r²SCAN run on AgCdNaSSe (space group P3m1, No. 156), +1.5% uniaxial strain along [1-100] finished: lattice constant a = 4.344 Å, c lattice constant = 14.22 Å, D_calc = 5.119 g/cm^3, mean NN distance = 2.682 Å, smallest first-neighbour distance of silver = 2.540 Å, longest Ag bond length in the first coordination shell = 3.153 Å